Relaxed structures from a DFT study of Ta on Si's site at the 90° Shockley partial in Si (Fd-3m)

They can include metastable forms and reference structures, such as a clean host or a free molecule. Learned potentials proposed many of the starting structures, and made any amorphous part.

The defect in the dipole's cell (Si575Ta, charge -1), relaxed in r2SCAN:
576
Lattice="18.8433 -18.9121 -0.0004 21.0148 18.9121 -0.0003 0 0 15.3992" pbc="T T T"
Si 16.44 -13.006 0.03
Si 23.082 -12.988 0.042
Si 18.658 -12.212 0.03
Si 25.254 -12.151 0.039
Si 11.926 -9.863 0.021
Si 7.478 -6.657 0.045
Si 9.709 -5.79 0.042
Si 30.717 3.344 0.024
Si 30.71 5.769 0.025
Si 32.938 6.646 0.03
Si 26.254 9.062 0.005
Si 28.496 9.855 0.026
Si 15.182 12.153 0.027
Si 21.759 12.21 0.027
Si 17.346 13.005 0.024
Si 23.973 13 0.039
Si 21.003 -16.15 0.085
Si 16.524 -15.368 0.06
Si 9.698 -3.372 0.065
Si 31.784 -2.857 0.096
Si 5.071 -2.747 0.096
Si 37.866 -0.399 0.112
Si 35.557 0.361 0.104
Si 35.321 2.731 0.053
Si 8.643 2.903 0.128
Si 4.336 3.571 0.094
Si 17.239 15.359 0.06
Si 23.875 15.36 0.074
Si 19.415 16.164 0.068
Si 4.74 -0.39 0.244
Si 2.484 0.405 0.161
Si 31.265 -0.572 0.358
Si 9.087 0.623 0.529
Si 11.355 0.631 1.427
Si 29.081 -0.613 1.549
Si 15.74 -0.396 1.707
Si 26.438 -3.581 1.845
Si 13.152 -3.476 1.827
Si 19.907 -3.543 1.846
Si 28.649 -2.895 1.827
Si 15.453 -2.743 1.829
Si 22.144 -2.735 1.848
Si 22.378 -0.382 1.818
Si 18.002 0.39 1.781
Si 24.62 0.419 1.809
Si 18.283 2.738 1.829
Si 11.771 2.914 1.788
Si 20.517 3.548 1.849
Si 13.985 3.599 1.809
Si 14.05 5.939 1.849
Si 15.294 -9.845 1.922
Si 21.947 -9.844 1.921
Si 28.522 -9.789 1.876
Si 17.526 -9.058 1.916
Si 10.816 -9.031 1.949
Si 24.143 -9.034 1.917
Si 30.742 -6.775 1.872
Si 17.563 -6.695 1.88
Si 24.169 -6.69 1.884
Si 32.925 -5.979 1.943
Si 13.088 -5.858 1.878
Si 19.797 -5.902 1.879
Si 26.373 -5.918 1.867
Si 24.955 2.763 1.861
Si 27.251 3.514 1.885
Si 20.63 5.907 1.877
Si 27.328 5.885 1.908
Si 29.597 6.621 1.945
Si 16.261 6.693 1.868
Si 22.862 6.702 1.891
Si 9.684 6.806 1.866
Si 16.289 9.033 1.901
Si 29.611 9.027 1.95
Si 22.9 9.065 1.92
Si 11.905 9.82 1.872
Si 18.482 9.851 1.91
Si 25.131 9.852 1.933
Si 18.449 12.205 1.94
Si 17.681 -16.146 1.989
Si 19.88 -15.352 1.999
Si 13.086 -13.027 1.96
Si 19.78 -12.996 1.961
Si 15.313 -12.217 1.952
Si 21.979 -12.198 1.96
Si 10.83 -6.625 1.955
Si 6.322 -5.886 1.975
Si 32.867 -3.647 1.995
Si 6.247 -3.513 2.011
Si 34.995 -2.757 1.998
Si 8.468 -2.647 2.025
Si 38.995 0.404 2.02
Si 31.946 2.653 1.987
Si 5.434 2.772 2.03
Si 34.171 3.512 1.979
Si 7.562 3.666 2.04
Si 7.506 5.999 1.971
Si 25.109 12.222 1.961
Si 20.645 13.004 1.953
Si 20.541 15.36 1.984
Si 22.736 16.155 2
Si 1.396 -0.399 2.061
Si 34.602 -0.411 2.119
Si 32.309 0.305 2.238
Si 5.802 0.424 2.197
Si 8.083 -0.309 2.387
Si 12.369 -0.303 3.424
Si 28.081 0.303 3.554
Si 14.661 0.407 3.603
Si 12.026 -2.647 3.742
Si 19.077 -0.401 3.72
Si 25.772 -0.387 3.671
Si 21.328 0.409 3.749
Si 14.991 2.751 3.728
Si 10.768 3.764 3.739
Si 18.642 -9.84 3.847
Si 25.228 -9.818 3.846
Si 14.172 -9.051 3.844
Si 20.857 -9.045 3.843
Si 27.424 -9.039 3.805
Si 14.202 -6.67 3.808
Si 20.893 -6.687 3.809
Si 27.432 -6.718 3.795
Si 29.651 -6.039 3.792
Si 16.458 -5.904 3.802
Si 23.108 -5.88 3.806
Si 29.663 -3.735 3.769
Si 16.559 -3.541 3.762
Si 23.217 -3.523 3.777
Si 18.824 -2.753 3.77
Si 25.439 -2.73 3.766
Si 28.401 2.66 3.776
Si 21.602 2.761 3.775
Si 17.217 3.531 3.755
Si 23.861 3.554 3.79
Si 17.325 5.885 3.788
Si 23.968 5.917 3.816
Si 10.777 6.07 3.78
Si 12.996 6.748 3.779
Si 19.538 6.697 3.803
Si 26.22 6.69 3.834
Si 13.003 9.069 3.799
Si 19.574 9.056 3.832
Si 15.207 9.825 3.823
Si 21.788 9.853 3.846
Si 20.997 -16.151 3.934
Si 16.555 -15.348 3.913
Si 16.457 -12.989 3.882
Si 23.079 -12.989 3.893
Si 18.671 -12.201 3.882
Si 25.252 -12.152 3.89
Si 11.932 -9.854 3.873
Si 7.478 -6.658 3.895
Si 9.708 -5.79 3.892
Si 9.697 -3.372 3.915
Si 31.801 -2.889 3.937
Si 5.068 -2.745 3.946
Si 35.361 2.76 3.913
Si 30.734 3.384 3.89
Si 4.332 3.569 3.943
Si 30.719 5.795 3.881
Si 32.952 6.659 3.884
Si 26.254 9.067 3.858
Si 28.498 9.854 3.877
Si 15.184 12.156 3.853
Si 21.759 12.213 3.875
Si 17.355 12.996 3.868
Si 23.972 13.003 3.889
Si 17.265 15.347 3.902
Si 23.872 15.363 3.924
Si 19.436 16.161 3.914
Si 37.979 -0.39 3.966
Si 2.462 0.402 4.007
Si 35.743 0.411 3.982
Si 8.642 2.903 3.979
Si 4.726 -0.389 4.09
Si 31.351 -0.604 4.253
Si 9.084 0.623 4.38
Si 11.353 0.631 5.277
Si 29.146 -0.58 5.418
Si 15.737 -0.396 5.555
Si 17.997 0.392 5.63
Si 24.721 0.404 5.634
Si 11.77 2.913 5.638
Si 28.523 -9.785 5.727
Si 30.747 -6.769 5.726
Si 17.569 -6.689 5.732
Si 24.181 -6.678 5.735
Si 13.087 -5.857 5.729
Si 19.805 -5.897 5.732
Si 26.386 -5.898 5.718
Si 26.469 -3.557 5.696
Si 13.15 -3.476 5.676
Si 19.919 -3.538 5.7
Si 28.688 -2.865 5.68
Si 15.451 -2.743 5.678
Si 22.16 -2.73 5.704
Si 22.444 -0.382 5.656
Si 18.281 2.741 5.68
Si 24.98 2.754 5.702
Si 27.279 3.484 5.708
Si 13.984 3.601 5.661
Si 20.515 3.551 5.699
Si 14.048 5.941 5.701
Si 20.628 5.91 5.727
Si 27.34 5.864 5.746
Si 16.261 6.692 5.714
Si 22.861 6.704 5.742
Si 9.684 6.809 5.718
Si 16.29 9.031 5.741
Si 11.906 9.825 5.726
Si 13.099 -13.017 5.813
Si 19.785 -12.991 5.814
Si 15.323 -12.208 5.805
Si 21.983 -12.193 5.813
Si 15.3 -9.838 5.774
Si 21.953 -9.837 5.773
Si 17.532 -9.052 5.768
Si 10.817 -9.031 5.802
Si 24.149 -9.024 5.768
Si 10.829 -6.625 5.806
Si 32.942 -6.002 5.78
Si 6.32 -5.884 5.824
Si 32.906 -3.679 5.825
Si 35.023 -2.764 5.828
Si 31.977 2.662 5.83
Si 34.191 3.526 5.836
Si 7.505 6 5.822
Si 29.602 6.621 5.804
Si 29.612 9.028 5.803
Si 22.898 9.067 5.77
Si 18.482 9.85 5.76
Si 25.129 9.854 5.785
Si 18.452 12.204 5.79
Si 25.107 12.224 5.813
Si 20.647 13.004 5.804
Si 20.542 15.36 5.841
Si 17.689 -16.142 5.85
Si 19.886 -15.348 5.854
Si 6.245 -3.511 5.861
Si 8.466 -2.647 5.875
Si 1.408 -0.396 5.934
Si 34.728 -0.405 5.92
Si 39.016 0.409 5.913
Si 5.431 2.773 5.88
Si 7.56 3.667 5.891
Si 22.736 16.156 5.857
Si 32.498 0.338 5.997
Si 5.793 0.424 6.045
Si 8.076 -0.309 6.235
Si 12.368 -0.304 7.274
Si 28.127 0.331 7.445
Si 14.66 0.406 7.452
Si 27.445 -6.701 7.645
Si 29.659 -6.007 7.642
Si 29.714 -3.696 7.618
Si 16.557 -3.54 7.609
Si 23.24 -3.516 7.634
Si 18.82 -2.752 7.616
Si 25.471 -2.714 7.625
Si 12.025 -2.647 7.592
Si 19.087 -0.401 7.556
Si 25.807 -0.373 7.56
Si 21.344 0.408 7.573
Si 28.405 2.678 7.632
Si 14.991 2.75 7.577
Si 21.609 2.76 7.618
Si 17.215 3.537 7.605
Si 23.871 3.547 7.63
Si 10.768 3.764 7.588
Si 17.323 5.892 7.64
Si 10.777 6.07 7.63
Si 12.994 6.752 7.632
Si 16.454 -12.994 7.737
Si 23.084 -12.984 7.744
Si 18.67 -12.202 7.735
Si 25.256 -12.146 7.741
Si 11.932 -9.858 7.725
Si 18.644 -9.841 7.699
Si 25.234 -9.809 7.697
Si 14.17 -9.053 7.695
Si 20.861 -9.042 7.694
Si 27.43 -9.025 7.655
Si 7.476 -6.655 7.744
Si 14.201 -6.672 7.658
Si 20.902 -6.683 7.661
Si 16.456 -5.904 7.651
Si 23.119 -5.871 7.659
Si 9.707 -5.789 7.742
Si 31.865 -2.886 7.741
Si 30.726 5.773 7.732
Si 23.97 5.91 7.66
Si 19.537 6.698 7.654
Si 26.226 6.675 7.674
Si 32.951 6.653 7.736
Si 13.001 9.076 7.654
Si 19.573 9.056 7.684
Si 26.256 9.057 7.703
Si 15.212 9.81 7.669
Si 21.787 9.854 7.697
Si 28.495 9.858 7.725
Si 15.197 12.134 7.691
Si 21.756 12.214 7.728
Si 17.357 12.997 7.718
Si 23.971 13.003 7.742
Si 21.002 -16.148 7.79
Si 16.547 -15.355 7.77
Si 9.695 -3.372 7.764
Si 5.068 -2.745 7.799
Si 37.948 -0.392 7.846
Si 35.353 2.745 7.776
Si 8.641 2.903 7.828
Si 30.746 3.35 7.75
Si 4.335 3.573 7.796
Si 17.259 15.349 7.758
Si 23.871 15.363 7.779
Si 19.431 16.163 7.772
Si 31.529 -0.575 7.904
Si 4.732 -0.389 7.949
Si 2.474 0.405 7.873
Si 35.692 0.387 7.888
Si 9.082 0.623 8.229
Si 11.352 0.63 9.126
Si 29.44 -0.494 9.189
Si 15.742 -0.397 9.4
Si 13.15 -3.476 9.525
Si 19.91 -3.541 9.544
Si 28.754 -2.768 9.523
Si 15.451 -2.743 9.526
Si 22.147 -2.729 9.544
Si 22.413 -0.379 9.502
Si 18.004 0.392 9.47
Si 24.677 0.405 9.48
Si 18.283 2.741 9.526
Si 11.77 2.913 9.487
Si 20.519 3.549 9.544
Si 13.985 3.598 9.509
Si 14.05 5.938 9.548
Si 15.291 -9.853 9.624
Si 21.962 -9.829 9.624
Si 28.524 -9.783 9.575
Si 17.523 -9.061 9.617
Si 10.814 -9.032 9.65
Si 24.161 -9.009 9.618
Si 30.752 -6.753 9.571
Si 17.563 -6.696 9.58
Si 24.203 -6.658 9.587
Si 32.958 -6.033 9.617
Si 13.086 -5.858 9.578
Si 19.797 -5.901 9.578
Si 26.417 -5.862 9.569
Si 32.909 -3.728 9.638
Si 26.523 -3.509 9.56
Si 24.97 2.751 9.553
Si 27.269 3.478 9.563
Si 20.63 5.908 9.575
Si 27.334 5.86 9.597
Si 29.594 6.623 9.64
Si 16.259 6.698 9.569
Si 22.863 6.701 9.587
Si 9.685 6.81 9.567
Si 16.287 9.04 9.601
Si 29.609 9.028 9.646
Si 22.899 9.064 9.618
Si 11.902 9.835 9.582
Si 25.131 9.849 9.631
Si 18.482 9.851 9.612
Si 18.447 12.205 9.644
Si 17.686 -16.146 9.705
Si 19.884 -15.348 9.707
Si 13.078 -13.052 9.665
Si 19.787 -12.99 9.666
Si 15.304 -12.228 9.656
Si 21.986 -12.187 9.663
Si 10.829 -6.626 9.655
Si 6.32 -5.886 9.675
Si 6.245 -3.512 9.712
Si 35.01 -2.76 9.689
Si 8.466 -2.647 9.725
Si 31.942 2.558 9.699
Si 5.435 2.774 9.732
Si 34.149 3.478 9.69
Si 7.563 3.669 9.741
Si 7.508 6.002 9.672
Si 25.108 12.22 9.661
Si 20.643 13.004 9.658
Si 20.536 15.36 9.696
Si 22.732 16.156 9.71
Si 1.401 -0.397 9.792
Si 34.584 -0.42 9.814
Si 39.003 0.405 9.777
Si 5.8 0.425 9.9
Si 32.262 0.171 9.984
Si 8.081 -0.309 10.088
Si 12.372 -0.304 11.121
Si 27.966 0.301 11.302
Si 14.665 0.405 11.299
Si 12.027 -2.647 11.441
Si 19.074 -0.402 11.406
Si 25.721 -0.394 11.407
Si 21.324 0.409 11.423
Si 14.993 2.75 11.425
Si 10.77 3.763 11.438
Si 18.637 -9.848 11.546
Si 25.246 -9.794 11.546
Si 14.164 -9.059 11.543
Si 20.853 -9.049 11.542
Si 27.447 -9.007 11.503
Si 14.198 -6.676 11.507
Si 20.891 -6.691 11.507
Si 27.47 -6.672 11.495
Si 29.699 -5.972 11.505
Si 16.453 -5.907 11.499
Si 23.106 -5.88 11.503
Si 29.717 -3.633 11.482
Si 16.554 -3.543 11.458
Si 23.211 -3.527 11.472
Si 18.816 -2.754 11.464
Si 25.433 -2.732 11.464
Ta 30.423 -0.962 11.519
Si 28.373 2.645 11.489
Si 21.603 2.76 11.469
Si 17.218 3.535 11.453
Si 23.863 3.55 11.478
Si 17.325 5.89 11.489
Si 23.968 5.913 11.51
Si 10.778 6.069 11.478
Si 12.997 6.746 11.477
Si 19.539 6.697 11.503
Si 26.223 6.679 11.523
Si 13.005 9.068 11.498
Si 19.573 9.056 11.534
Si 15.207 9.828 11.532
Si 21.788 9.851 11.546
Si 21.005 -16.146 11.639
Si 16.529 -15.368 11.62
Si 16.443 -13.007 11.585
Si 23.089 -12.978 11.593
Si 18.66 -12.21 11.583
Si 25.263 -12.135 11.59
Si 11.926 -9.865 11.572
Si 7.477 -6.659 11.594
Si 9.708 -5.79 11.591
Si 9.697 -3.373 11.614
Si 31.992 -2.896 11.595
Si 5.068 -2.746 11.649
Si 35.333 2.721 11.623
Si 30.709 3.367 11.572
Si 4.338 3.577 11.645
Si 30.702 5.78 11.569
Si 32.935 6.644 11.581
Si 26.255 9.058 11.552
Si 28.497 9.853 11.575
Si 15.181 12.159 11.569
Si 21.756 12.212 11.578
Si 17.351 12.998 11.574
Si 23.971 13 11.59
Si 17.242 15.347 11.614
Si 23.871 15.361 11.628
Si 19.417 16.16 11.626
Si 37.914 -0.398 11.701
Si 2.474 0.406 11.724
Si 35.634 0.359 11.738
Si 8.644 2.902 11.678
Si 4.733 -0.39 11.799
Si 9.089 0.623 12.078
Si 11.358 0.631 12.975
Si 15.739 -0.397 13.252
Si 18 0.391 13.324
Si 24.632 0.415 13.324
Si 11.773 2.913 13.337
Si 28.524 -9.787 13.424
Si 30.753 -6.773 13.433
Si 17.558 -6.702 13.429
Si 24.18 -6.676 13.432
Si 13.086 -5.858 13.427
Si 19.792 -5.906 13.427
Si 26.39 -5.896 13.417
Si 26.469 -3.555 13.384
Si 13.15 -3.476 13.375
Si 19.903 -3.546 13.394
Si 28.676 -2.788 13.41
Si 15.451 -2.744 13.376
Si 22.139 -2.735 13.394
Si 22.384 -0.382 13.353
Si 28.815 -0.426 13.36
Si 18.281 2.74 13.377
Si 24.959 2.758 13.403
Si 20.517 3.548 13.395
Si 27.258 3.492 13.408
Si 13.987 3.598 13.359
Si 14.051 5.938 13.398
Si 20.63 5.908 13.425
Si 27.33 5.869 13.449
Si 16.261 6.697 13.419
Si 22.862 6.702 13.438
Si 9.685 6.808 13.414
Si 11.905 9.82 13.418
Si 17.682 -16.149 13.548
Si 13.058 -13.068 13.508
Si 19.782 -12.995 13.512
Si 15.289 -12.24 13.501
Si 21.982 -12.194 13.511
Si 15.283 -9.862 13.472
Si 21.953 -9.838 13.471
Si 17.517 -9.068 13.465
Si 10.814 -9.033 13.498
Si 24.15 -9.022 13.466
Si 10.829 -6.626 13.504
Si 32.937 -6.001 13.509
Si 6.322 -5.887 13.524
Si 34.986 -2.747 13.538
Si 31.918 0.115 13.48
Si 31.876 2.545 13.498
Si 34.11 3.456 13.525
Si 7.507 6.001 13.52
Si 29.594 6.619 13.494
Si 16.287 9.039 13.453
Si 29.609 9.025 13.5
Si 22.9 9.064 13.468
Si 25.131 9.85 13.48
Si 18.481 9.851 13.463
Si 18.445 12.206 13.496
Si 25.109 12.22 13.51
Si 20.642 13.003 13.507
Si 20.533 15.358 13.543
Si 19.881 -15.351 13.554
Si 32.875 -3.682 13.581
Si 6.249 -3.513 13.56
Si 8.469 -2.648 13.574
Si 1.397 -0.399 13.638
Si 34.391 -0.438 13.598
Si 38.994 0.401 13.616
Si 5.437 2.773 13.58
Si 7.564 3.668 13.589
Si 22.73 16.154 13.558
Si 5.806 0.425 13.745
Si 8.086 -0.309 13.935
Si 12.372 -0.304 14.973
Si 14.665 0.405 15.152
Si 27.431 -6.719 15.343
Si 29.647 -6.036 15.339
Si 16.453 -5.907 15.349
Si 29.663 -3.729 15.321
Si 16.554 -3.543 15.309
Si 23.208 -3.531 15.321
Si 18.817 -2.755 15.315
Si 25.43 -2.738 15.312
Si 12.027 -2.647 15.292
Si 19.07 -0.402 15.261
Si 25.637 -0.383 15.266
Si 21.318 0.41 15.283
Si 27.866 0.392 15.276
Si 14.993 2.749 15.277
Si 21.601 2.76 15.321
Si 17.218 3.533 15.304
Si 23.861 3.554 15.332
Si 10.77 3.764 15.287
Si 17.325 5.888 15.339
Si 10.777 6.07 15.328
Si 12.996 6.748 15.326
Si 13.002 9.069 15.347
Si 18.635 -9.85 15.394
Si 25.228 -9.817 15.395
Si 14.165 -9.058 15.392
Si 20.851 -9.052 15.39
Si 27.425 -9.039 15.353
Si 14.199 -6.675 15.356
Si 20.887 -6.693 15.356
Si 23.102 -5.886 15.353
Si 28.357 2.707 15.357
Si 23.967 5.916 15.362
Si 19.539 6.696 15.353
Si 26.221 6.684 15.376
Si 19.575 9.054 15.383
Si 15.206 9.823 15.384
Si 21.789 9.851 15.396
